Computed values

Compound & Symmetry & Case & Theory & Remark & Result \\
\hline
Mg3Fe9O15N & R3m & - & HSE06 hybrid DFT & - & calculated band gap 1.93 eV \\
Ca$_{2}$MnCuZn$_{2}$Si$_{2}$ & No. 59 & - & r2SCAN meta-GGA & - & formation energy -0.40 eV per atom \\
Co2SbO6 & P-31m & - & r2SCAN meta-GGA & - & formation energy -1.29 eV per atom \\
La$_{2}$NiInO$_{6}$ & No. 7 & - & r²SCAN+U & the magnetic order is undecided & net magnetic moment 0.10 μB per atom \\
BaSrZrO$_{4}$ & No. 14 & - & r2SCAN meta-GGA & - & volume 16.0 Å³ per atom \\
SrLa$_{2}$CoO$_{6}$ & No. 12 & - & r²SCAN+U & - & volume 14.4 Å³ per atom \\
Co$_{4}$Pd$_{6}$Pt$_{4}$Be & No. 139 & - & DFT (PBEsol) & the magnetic order is undecided & largest atomic moment 1.89 μB; magnetisation 0.54 T; size of the spin polarisation at Fermi level 37 %; lead of parallel spins over the best other order 1 meV per magnetic atom \\
CuSi$_{3}$ & No. 164 & spin polarization neglected & r2SCAN meta-GGA & - & calculated band gap 0.00 eV \\
Sc$_{8}$O$_{7}$ & No. 13 & - & r2SCAN meta-GGA & - & density 4.37 g/cm³; cohesive energy 6.41 eV/atom; states at Fermi level 0.354 per eV per atom \\
ZrRh$_{2}$Pt & No. 123 & - & r2SCAN meta-GGA & - & shear modulus 129 GPa; Young's modulus 327 GPa \\
K4CaTi4Te9 & P3m1 & double counting: fixed, kelvin: 600 & PBEsol+DMFT at 600 K with a fixed double counting, paramagnetic & - & paramagnet's gap by DMFT 0.0 eV; mass enhancement by DMFT 2.10; electronic heat capacity coefficient γ by DMFT, per formula unit 137.7 mJ/(mol K²); paramagnet's largest lasting local moment along one axis by DMFT 1.10 μB; largest instantaneous local moment along one axis by DMFT 1.79 μB \\
CsFeO$_{2}$ & No. 9 & - & HSE06 hybrid DFT & - & net magnetic moment 0.00 μB per atom \\
TiCN2 & R-3m & - & r2SCAN meta-GGA & - & formation energy -0.54 eV per atom \\
Mn$_{4}$Ir$_{3}$Ge & No. 47 & - & r2SCAN meta-GGA & - & shear modulus 86 GPa; Young's modulus 221 GPa \\
MnFeAl$_{10}$ & No. 149 & - & r2SCAN meta-GGA & - & bulk modulus 93 GPa \\
RbPaS3 & Cmcm & - & HSEsol & - & formation energy -1.74 eV per atom \\